Computed values

| Formula | Space group | Theory | Energy above hull [meV/atom] | Cohesive energy [eV/atom] | Density [g/cm³] | Formation energy with spin-orbit coupling [eV/atom] |
|---|---|---|---|---|---|---|
| cubic ULi$_3$N$_3$ | Pm$\bar{3}$m | DFT (r2SCAN) | 0.0 | 4.67 | 6.03 | -1.185 |